- AlInSe2 in P1: r2SCAN+D3(BJ) highest zone-centre vibration of the computed cell 351.5 cm⁻¹
- V2FePd in P4/mmm, neutral vanadium-on-iron antisite, 32-atom cell, chemical potentials of the pure elements: PET-OMat-S (machine-learned potential) defect formation energy 0.5 eV